Calculated properties

* clean TiN(100), reaction Hf(OtBu)4 → C16H35HfO4* + H* (by C-H scission, with the H going to the surface's N; Hf(OtBu)4 = tetrakis(tert-butoxo)hafnium), simulation cell cross-section 1.78 nm²: r2SCAN+rVV10 dTS(H–N) of the bond formed in the reaction 1.16 Å, C–H separation at the saddle point for the bond that breaks 1.62 Å, TS imaginary frequency (lower bound) 471 cm-1
* α-cristobalite SiO2(101) with 4.9 NH2 per nm², reaction N-H* + Hf(NEtMe)4 → N-Hf(NEtMe)3* + HNEtMe (Hf(NEtMe)4 = tetrakis(ethylmethylamido)hafnium), 1.63 nm² cell: r2SCAN+rVV10 (remark: the slab has a lower form; the surface is metastable, as it has a lower form) dTS(H–N) of the bond formed in the reaction 1.35 Å, dTS(Hf–N) of the bond formed in the reaction 2.43 Å, N–H separation at the saddle point for the bond that breaks 1.27 Å, Hf–N separation at the saddle point for the bond that breaks 2.26 Å, TS imaginary frequency (lower bound) 1160 cm-1, zero-point energy correction to the transition-state energy relative to the separated reactants -0.01 eV
* amorphous RuO₂ film on Ru(0001) bearing 3.8 OH/nm² (model of the native oxide on Ru), reaction C6H6N* + H2 → aniline + H* at a full inhibitor layer of aniline (bound by aniline + OH* → C6H6N* + H2O; 3.8 per nm²), simulation cell cross-section 1.57 nm²: r2SCAN+rVV10 (remark: its electronic state is in doubt; one patch of a glass that a learned potential made) dTS(H–N) of the bond formed in the reaction 1.69 Å, transition-state distance of the cleaved H-H bond 0.85 Å, N–Ru separation at the saddle point for the bond that breaks 2.00 Å, TS imaginary frequency (lower bound) 513 cm-1, zero-point energy correction to the transition-state energy relative to the separated reactants 0.15 eV
* bare cubic TaN(100), distorted, reaction Mo(PhEt)2 → C16H19Mo* + H* (by C-H scission, with the H going to the surface's N; Mo(PhEt)2 = bis(ethylbenzene)molybdenum), simulation cell cross-section 1.54 nm²: r2SCAN+rVV10 (remark: a structure isn't fully relaxed; the ideal slab's distortion is peculiar to this cell) dTS(H–N) of the bond formed in the reaction 1.39 Å, C–H separation at the saddle point for the bond that breaks 1.51 Å, TS imaginary frequency (lower bound) 1476 cm-1